Simulation summary

## Y substituting for Hf in a TiN(001)/monoclinic HfO2(010)/TiN(001) stack carrying 7.5 extra O atoms per nm², monoclinic HfO2 region, 3.1 Å away from the last atomic plane of the electrode at interface 1, bonded to 7×O, 9.4×10¹³ cm⁻²
r²SCAN results
remark: one site in one model; includes a wider rearrangement of the stack; only its sign was checked against measurements
shift of the electron barrier (positive if the effective work function rises): 0.14 eV

## F_i in a-HfO2/a-SiO2 between (001)-oriented TiN electrodes with an O excess of 1.7 nm⁻², 2.6 Å inside the electrode from interface 1 (with the amorphous HfO2), 8.6×10¹³ per cm²
r²SCAN results
remark: one site in one model; another form of the defect shifts it differently; only its sign was checked against measurements
shift of the electron barrier (positive if the effective work function rises): 0.00 eV